## CaAu2Zn2 (P4/nmm)
DFT-r2SCAN results
Bader partial charge averaged over Ca sites: 1.48 e
Bader partial charge averaged over Au sites: -1.01 e
Bader partial charge averaged over Zn sites: 0.27 e

## ScTaSn (P4/nmm)
DFT-r2SCAN results
Bader partial charge averaged over Sc sites: 1.48 e
Bader partial charge averaged over Ta sites: 0.17 e
Bader partial charge averaged over Sn sites: -1.65 e

## SrCaCo (C2/m)
r²SCAN+rVV10 results
Bader partial charge averaged over Sr sites: 0.91 e
Bader partial charge averaged over Ca sites: 0.82 e
Bader partial charge averaged over Co sites: -1.73 e

## Li2CrTc3O8 (R3m)
r²SCAN+U results
Bader partial charge averaged over Li sites: 0.90 e
Bader partial charge averaged over Cr sites: 1.85 e
Bader partial charge averaged over Tc sites: 1.80 e
Bader partial charge averaged over O sites: -1.13 e